Compound  Space group  Case  Functional  Computed widest gap in the density of states around EF [eV]  Computed ε(lowest unoccupied) − ε(highest occupied) [eV]
trigonal Sn₃As₂Se₆  P3̄  Pb-on-Sn substitution (6-fold site), on 1 of 9 sublattice sites  B1WC  0.717  0.717